We ran r2SCAN+rVV10 on the (001) surface of ZnVO3 in P-1 (15.0 Å film) and found that its maximum spin magnetic moment on a single atom is 0.803 μ_B.
When monoclinic ordered SrYAuSe₁.₅S₁.₅ in No. 6 is calculated with DFT (r2SCAN), the formation energy from the elements is -1.72 eV atom⁻¹.
We ran SG4 on Cd substituting for Ag (next to 2 Ag, 4 Cu, 2 In and 3 Sn) in Ag3Cu2InSn2 in Pm (1 in 12) and found that its average DOS within approximately ±0.4 eV of the Fermi level is 0.330 states/eV per atom.
We ran r2SCAN+SOC on a (100) slab of tetragonal SrMgAg in No. 129 (11.3 Å thick film) and found that its work function is 3.07 eV.
When trigonal TlGeVCl₆ in No. 149 is calculated with GAM, the calculated max. energy gap near EF is 1.167 eV and the calculated gap between the highest occupied and lowest unoccupied levels is 0.094 eV.
When S substituting for P (site 2 of 5) in InAl5P5Sb in Cm (1 in 15) is calculated with hybrid DFT (HSE06), the calculated max. energy gap near EF is 1.334 eV and the calculated gap between the highest occupied and lowest unoccupied levels is 0.000 eV.
We ran DFT (LDA) on a (001) slab of tetragonal NiBi₂O₆ in No. 136 (4.9 Å thick film) and found that its average DOS within approximately ±0.2 eV of the Fermi level is 0.946 states/eV per atom, its spin polarization near EF is -82.36 % and its maximum spin magnetic moment on a single atom is 0.413 μ_B.
When arsenic incorporated on the nitrogen sublattice (As_N) (site 1 of 3) in orthorhombic Mg₂LaTaN₄ in No. 31 (1/16 substitution) is calculated with DFT (r2SCAN), the substitution energy is 1.65 eV.
We ran r2SCAN+rVV10 on Ni substituting for Ru in Ti3Ru in Cmcm (1 in 8) and found that its average DOS within approximately ±0.4 eV of the Fermi level is 0.922 states/eV per atom.
When a (010) slab of monoclinic MgY₂HfO₆ in No. 14 (5.7 Å thick film) is calculated with DFT (r2SCAN), the CBM depth below vacuum is 2.11 eV.
We ran DFT (r2SCAN) on a (110) slab of cubic TaNbMoCr in No. 216 (6.6 Å thick film) and found that its surface energy per unit area is 2.59 J/m2.
When the (11-20) surface of LaFe2Si in R3m (3.9 Å film) is calculated with hybrid DFT (HSE06) (remark: doubtful: it includes the strain energy of another functional's geometry), the surface energy per unit area is 1.30 J/m2.
We ran optB88-vdW on zinc incorporated on the tantalum sublattice (Zn_Ta) in tetragonal ditantalum silicide in No. 140 (1/16 substitution) and found that its average DOS within approximately ±0.4 eV of the Fermi level is 0.566 states/eV per atom.
When nickel incorporated on the silver sublattice (Ni_Ag) in hexagonal Au₃Ag₂In₃ in No. 193 (1/8 substitution) is calculated with BEEF-vdW, the average DOS within approximately ±0.4 eV of the Fermi level is 0.322 states/eV per atom.
When nitrogen incorporated on the oxygen sublattice (N_O) (site 4 of 6) in trigonal magnesia in No. 156 (1/24 substitution) is calculated with DFT (r2SCAN), the length of lattice vector a is 3.273 Å, the unit-cell edge length c is 15.43 Å, the mean distance between the dopant and its 4 nearest neighbours is 2.038 Å and the change in average atomic volume is 0.636 %.
When monoclinic TiPd₂Au₄ in No. 12 is calculated with PET-OMAD-S (machine-learned potential), the GH is 58.43 GPa, the E_Hill is 157.8 GPa, the polycrystalline Poisson's ratio ν (Hill average) is 0.351, the polycrystalline longitudinal sound velocity is 4.026 km s⁻¹, the isotropic aggregate VS is 1.931 km s⁻¹ and the θD^el is 257.2 K.